First-principles data

[r2SCAN+rVV10] triclinic BaBeSi2Te6 in P1: density = 5.12 g/cm3, cohesive energy = 3.64 eV per atom
[r2SCAN] tetragonal Mn2Co4GaP in I41/amd: density = 8.36 g/cm3, formation energy ΔE_cp relative to the most competing phases = 12 meV atom⁻¹, cohesive energy = 4.29 eV per atom, electronic DOS g(E_F) = 0.30 per eV per atom
[r2SCAN] BaCdThO4 in Cmc21: density = 7.68 g/cm3, formation energy ΔE_cp relative to the most competing phases = 140 meV atom⁻¹, cohesive energy = 5.75 eV per atom
[r2SCAN] BiMnS2Cl in Pnma: density = 5.03 g/cm3, formation energy ΔE_cp relative to the most competing phases = 31 meV atom⁻¹, cohesive energy = 3.45 eV per atom
[r2SCAN+U+rVV10] monoclinic Cs2MgCrCl6 in C2/m: density = 3.35 g/cm3, formation energy ΔE_cp relative to the most competing phases = 6 meV atom⁻¹
[r2SCAN] Li2TlBO3 in C2/m: density = 4.27 g/cm3, cohesive energy = 4.88 eV per atom
[r2SCAN] ZrTiRh2 in Fm-3m: density = 8.79 g/cm3, formation energy ΔE_cp relative to the most competing phases = 123 meV atom⁻¹, electronic DOS g(E_F) = 1.09 per eV per atom
[r2SCAN+U] monoclinic LiCaCoF6 in C2/c: density = 3.33 g/cm3, formation energy ΔE_cp relative to the most competing phases = 7 meV atom⁻¹
[r2SCAN] tetragonal LuMn2Rh4Sn in P4/mmm: density = 10.73 g/cm3, formation energy ΔE_cp relative to the most competing phases = -18 meV atom⁻¹, cohesive energy = 5.16 eV per atom, electronic DOS g(E_F) = 0.25 per eV per atom
[r2SCAN+U+rVV10] orthorhombic BaVO3 in Cmc21: density = 4.56 g/cm3, formation energy ΔE_cp relative to the most competing phases = 88 meV atom⁻¹
[r2SCAN+U+rVV10] orthorhombic CoMoCl5 in Cmme: density = 3.01 g/cm3, formation energy ΔE_cp relative to the most competing phases = 80 meV atom⁻¹
[r2SCAN+U] NiFe2OF6 in Cc: density = 4.35 g/cm3, formation energy ΔE_cp relative to the most competing phases = 119 meV atom⁻¹
[r2SCAN] cubic LaSn in Pm-3m, non-spin-polarized: density = 6.83 g/cm3, cohesive energy = 4.32 eV per atom, electronic DOS g(E_F) = 1.37 per eV per atom
[r2SCAN+U] MgFeF6 in P21/c: density = 3.26 g/cm3, formation energy ΔE_cp relative to the most competing phases = 25 meV atom⁻¹
[PBE] tetragonal LaCoPd4 in P4/mmm: density = 10.06 g/cm3, formation energy ΔE_cp relative to the most competing phases = 98 meV atom⁻¹, cohesive energy = 4.47 eV per atom, electronic DOS g(E_F) = 0.64 per eV per atom
[r2SCAN+rVV10] tetragonal CsZnP in P4/nmm: density = 4.92 g/cm3, formation energy ΔE_cp relative to the most competing phases = 27 meV atom⁻¹, cohesive energy = 2.52 eV per atom
[r2SCAN] trigonal Li2NdTe2 in P-3m1: density = 5.17 g/cm3, formation energy ΔE_cp relative to the most competing phases = 53 meV atom⁻¹, electronic DOS g(E_F) = 0.37 per eV per atom
[PBE] Ba4Ir3Ge5 in R3: density = 7.70 g/cm3, cohesive energy = 4.60 eV per atom, electronic DOS g(E_F) = 0.48 per eV per atom
[r2SCAN] cubic MgMnCu4 in F-43m: density = 6.83 g/cm3, formation energy ΔE_cp relative to the most competing phases = 19 meV atom⁻¹, cohesive energy = 3.49 eV per atom, electronic DOS g(E_F) = 0.44 per eV per atom
[r2SCAN] hexagonal Fe6ZnGa in P-6m2: density = 8.03 g/cm3, formation energy ΔE_cp relative to the most competing phases = 50 meV atom⁻¹, cohesive energy = 4.06 eV per atom, electronic DOS g(E_F) = 0.67 per eV per atom
[r2SCAN+rVV10] tetragonal Tl2WCl6 in I4/mmm: density = 5.73 g/cm3, cohesive energy = 3.54 eV per atom
[r2SCAN+U] monoclinic Na2NiPdF6 in Pc: density = 4.28 g/cm3
[r2SCAN] LiCuFeS2 in P21/m: density = 4.05 g/cm3, formation energy ΔE_cp relative to the most competing phases = 39 meV atom⁻¹, cohesive energy = 3.95 eV per atom
[r2SCAN] Nb2CS MAX phase: density = 6.91 g/cm3, formation energy ΔE_cp relative to the most competing phases = 16 meV atom⁻¹, cohesive energy = 6.80 eV per atom, electronic DOS g(E_F) = 0.44 per eV per atom
[r2SCAN] antifluorite dirubidium oxide in Fm-3m: density = 4.04 g/cm3, formation energy ΔE_cp relative to the most competing phases = -142 meV atom⁻¹, cohesive energy = 2.50 eV per atom; vs measured: density = 4 g/cm³ (cubic, 298 K), cohesive energy = 2.58 eV per atom (heats of formation)
[r2SCAN] rhombohedral sodium thioantimonate (Na3SbS4) in R3c: density = 2.79 g/cm3, formation energy ΔE_cp relative to the most competing phases = -15 meV atom⁻¹, cohesive energy = 3.14 eV per atom
[r2SCAN] trigonal AcAl2Ge2 in P-3m1: density = 5.96 g/cm3, cohesive energy = 4.20 eV per atom, electronic DOS g(E_F) = 0.33 per eV per atom
[r2SCAN+rVV10] monoclinic zinc iodate (Zn(IO3)2) in P21: density = 5.39 g/cm3, formation energy ΔE_cp relative to the most competing phases = -85 meV atom⁻¹, cohesive energy = 3.09 eV per atom; vs measured: Zn(IO3)2 (phase not stated): density = 5.063 g/cm³ (278 K)
[PBE] orthorhombic NpRuZn in Imma: density = 13.06 g/cm3, formation energy ΔE_cp relative to the most competing phases = -6 meV atom⁻¹, cohesive energy = 4.45 eV per atom, electronic DOS g(E_F) = 1.66 per eV per atom
[r2SCAN] rhombohedral LiNbCl3 in R3c: density = 3.28 g/cm3, formation energy ΔE_cp relative to the most competing phases = 217 meV atom⁻¹, cohesive energy = 3.88 eV per atom
[PBEsol] tetragonal NaRe2O6 in P4/mmm: density = 7.49 g/cm3, electronic DOS g(E_F) = 0.23 per eV per atom
[r2SCAN+U] rhombohedral Ni2ScSbO6 in R3: density = 5.81 g/cm3, formation energy ΔE_cp relative to the most competing phases = -1 meV atom⁻¹